First-principles data

According to r2SCAN, In_{Ag} in Cu6Ag (space group R-3, No. 148) (1 in 4) has a DOS within ~0.4 eV of EF of 0.280 states/eV per atom.